Simulation summary

Formula  Symmetry  Method  Result
Ba6PSe2Br3  C2/m  r²SCAN+rVV10  Br 4p PDOS per atom integrated over occupied states 5.8; Br 4p-band center vs. EF (occupied states) -6.20 eV
La2Pt2SbP  P3m1  DFT-r2SCAN  La 5d PDOS per atom integrated over occupied states 2.0; La 5d-band center vs. EF (occupied states) -3.17 eV; La 4f PDOS per atom integrated over occupied states 0.2; La 4f-band center vs. EF (occupied states) -2.25 eV; Pt 5d PDOS per atom integrated over occupied states 9.0; Pt 5d-band center vs. EF (occupied states) -3.68 eV
CuHg2GaTe4  I-42m  r²SCAN+rVV10  Cu 3d PDOS per atom integrated over occupied states 9.8; normalized first moment of the occupied Cu 3d projected density of states about the VBM -2.24 eV; Hg 5d PDOS per atom integrated over occupied states 10; normalized first moment of the occupied Hg 5d projected density of states about the VBM -7.32 eV; Ga 4s PDOS per atom integrated over occupied states 1.2; normalized first moment of the occupied Ga 4s projected density of states about the VBM -7.51 eV
Cu8Au2Si (copper gold silicide)  C2/m  DFT-r2SCAN  Cu 3d PDOS per atom integrated over occupied states 9.8; Cu 3d-band center vs. EF (occupied states) -3.09 eV; Au 5d PDOS per atom integrated over occupied states 9.7; Au 5d-band center vs. EF (occupied states) -5.05 eV; Si 3p PDOS per atom integrated over occupied states 3.4; Si 3p-band center vs. EF (occupied states) -4.48 eV
Y2CoGe3  Pmm2  DFT-r2SCAN  Y 4d PDOS per atom integrated over occupied states 2.1; Y 4d-band center vs. EF (occupied states) -2.57 eV; Co 3d PDOS per atom integrated over occupied states 7.9; Co 3d-band center vs. EF (occupied states) -1.97 eV; Ge 4s PDOS per atom integrated over occupied states 1.3; Ge 4s-band center vs. EF (occupied states) -9.21 eV
intermetallic CuAuAl  I4mm  DFT-r2SCAN  Cu 3d PDOS per atom integrated over occupied states 9.8; Cu 3d-band center vs. EF (occupied states) -3.30 eV; Au 5d PDOS per atom integrated over occupied states 9.6; Au 5d-band center vs. EF (occupied states) -5.66 eV; Al 3p PDOS per atom integrated over occupied states 2.5; Al 3p-band center vs. EF (occupied states) -4.51 eV
G-phase Hf6Ni16Si7  -  DFT-r2SCAN  Hf 5d PDOS per atom integrated over occupied states 3.2; Hf 5d-band center vs. EF (occupied states) -2.82 eV; Ni 3d PDOS per atom integrated over occupied states 8.9; Ni 3d-band center vs. EF (occupied states) -2.41 eV; Si 3p PDOS per atom integrated over occupied states 3.2; Si 3p-band center vs. EF (occupied states) -4.49 eV
intermetallic TiNi12Zn3  P4/mmm  DFT-r2SCAN  Ti 3d PDOS per atom integrated over occupied states 3.0; Ti 3d-band center vs. EF (occupied states) -2.70 eV; Ni 3d PDOS per atom integrated over occupied states 8.9; Ni 3d-band center vs. EF (occupied states) -1.95 eV; Zn 3d PDOS per atom integrated over occupied states 10; Zn 3d-band center vs. EF (occupied states) -7.24 eV